Cu3AuS2 (R32) by r2SCAN meta-GGA → elastic constant C44 -1.13 GPa
Nb4Ta3Mo2 (P-3m1), external pressure of 8 GPa by r2SCAN+SOC → volume 16.8 Å³ per atom
La2Pd4GeSb3 (P-4m2) by DFT-LDA (remark: doubtful) → density of states within about 0.2 eV of the Fermi level 0.387 states/eV per atom
ZrPt2Se6 (C2/m), +2.4% equibiaxial strain in (001), other strain components zero by evGW0@PBEsol → computed smallest direct gap 1.384 eV
InCo5S8 (C2/m) by DFT (PBEsol) → volume 14.9 Å³ per atom
C14H24Sn2 (C2/m) by HSE06+D3 → density 1.637 g/cm³, mean distance to the nearest neighbour 1.145 Å, lattice constant b 10.93 Å, lattice constant c 5.736 Å, β of the conventional cell 107.6 °, mean distance from the Sn site to its 4 nearest neighbours 2.127 Å
YInCu2Te4 (P2/m) by r2SCAN meta-GGA → formation energy -0.62 eV per atom
Cd3Mg3Se2Te4 (Cm) by r2SCAN meta-GGA → formation energy -0.88 eV per atom